crystal & method & remark & result & observed \\
\hline
Al$_{0.875}$Ga$_{0.125}$P$_{0.5}$Sb$_{0.5}$/AlGaAs (93.75% Al) heterojunction on a (001) Al$_{0.875}$Ga$_{0.125}$P$_{0.5}$Sb$_{0.5}$ substrate & HSE06 + spin-orbit coupling & - & conduction band offset of Al$_{0.9375}$Ga$_{0.0625}$As with respect to Al$_{0.875}$Ga$_{0.125}$P$_{0.5}$Sb$_{0.5}$ -0.0344 eV; valence band offset of Al$_{0.875}$Ga$_{0.125}$P$_{0.5}$Sb$_{0.5}$ with respect to Al$_{0.9375}$Ga$_{0.0625}$As 0.331 eV; calculated band gap of Al$_{0.875}$Ga$_{0.125}$P$_{0.5}$Sb$_{0.5}$ 1.46 eV; calculated band gap of Al$_{0.9375}$Ga$_{0.0625}$As 1.75 eV & - \\
InGaP (75% In)/InGaAs (62.5% In) heterojunction on a (001) InP substrate & HSE06 + spin-orbit coupling & - & conduction band offset of In$_{0.625}$Ga$_{0.375}$As with respect to In$_{0.75}$Ga$_{0.25}$P -0.419 eV; valence band offset of In$_{0.75}$Ga$_{0.25}$P with respect to In$_{0.625}$Ga$_{0.375}$As -0.382 eV; calculated band gap of In$_{0.75}$Ga$_{0.25}$P 1.34 eV; calculated band gap of In$_{0.625}$Ga$_{0.375}$As 0.536 eV & - \\
β-AlGaO3/β-Al0.25Ga1.75O3 on β-Ga2O3(010) & a dielectric-dependent hybrid + spin-orbit coupling & - & conduction band offset of β-Al$_{0.25}$Ga$_{1.75}$O$_{3}$ with respect to β-AlGaO$_{3}$ -0.825 eV; calculated band gap of β-AlGaO$_{3}$ 6.12 eV; calculated band gap of β-Al$_{0.25}$Ga$_{1.75}$O$_{3}$ 5.24 eV & - \\
β-Al$_{0.25}$In$_{0.25}$Ga$_{1.5}$O$_{3}$/β-Al$_{1.5}$In$_{0.25}$Ga$_{0.25}$O$_{3}$ heterojunction on a (010) β-Al$_{0.25}$In$_{0.25}$Ga$_{1.5}$O$_{3}$ substrate & a dielectric-dependent hybrid + spin-orbit coupling & - & conduction band offset of β-Al$_{1.5}$In$_{0.25}$Ga$_{0.25}$O$_{3}$ with respect to β-Al$_{0.25}$In$_{0.25}$Ga$_{1.5}$O$_{3}$ 0.927 eV; calculated band gap of β-Al$_{0.25}$In$_{0.25}$Ga$_{1.5}$O$_{3}$ 4.94 eV; calculated band gap of β-Al$_{1.5}$In$_{0.25}$Ga$_{0.25}$O$_{3}$ 6.07 eV & - \\
InAs/InP heterojunction on a (001) In$_{0.5}$Al$_{0.5}$As substrate & HSE06 + spin-orbit coupling & - & conduction band offset of InP with respect to InAs 0.488 eV; valence band offset of InAs with respect to InP 0.584 eV; calculated band gap of InAs 0.318 eV; calculated band gap of InP 1.39 eV & the interface of InP with InAs: conduction band offset 0.5 eV (InP's edge is the higher) \\
InGaAs (25% In)/InGaAs (37.5% In) heterojunction on a (001) In$_{0.375}$Al$_{0.625}$As substrate & HSE06 + spin-orbit coupling & - & conduction band offset of In$_{0.375}$Ga$_{0.625}$As with respect to In$_{0.25}$Ga$_{0.75}$As -0.0592 eV; valence band offset of In$_{0.25}$Ga$_{0.75}$As with respect to In$_{0.375}$Ga$_{0.625}$As 0.0357 eV; calculated band gap of In$_{0.25}$Ga$_{0.75}$As 0.750 eV; calculated band gap of In$_{0.375}$Ga$_{0.625}$As 0.726 eV & - \\
KTaO$_{3}$/KNb$_{0.75}$Sb$_{0.25}$O$_{3}$ heterojunction on a (001) SrTiO$_{3}$ substrate & a dielectric-dependent hybrid + spin-orbit coupling & this method failed a lab check: barrier for electrons & conduction band offset of KNb$_{0.75}$Sb$_{0.25}$O$_{3}$ with respect to KTaO$_{3}$ -0.594 eV & - \\
SiSn (12.5% Sn)/SiGe (62.5% Ge) heterojunction on a (001) Si substrate & HSE06 + spin-orbit coupling & - & conduction band offset of Si$_{0.375}$Ge$_{0.625}$ with respect to Si$_{0.875}$Sn$_{0.125}$ 0.258 eV; valence band offset of Si$_{0.875}$Sn$_{0.125}$ with respect to Si$_{0.375}$Ge$_{0.625}$ -0.165 eV; calculated band gap of Si$_{0.875}$Sn$_{0.125}$ 0.600 eV; calculated band gap of Si$_{0.375}$Ge$_{0.625}$ 0.693 eV & - \\